Simulation summary

SevenNet-l3i5 (machine-learned potential) run on MgSnO2 (P4/nmm) finished: relative energy E_rel (reference: Imma ordering) = 7.634 meV atom⁻¹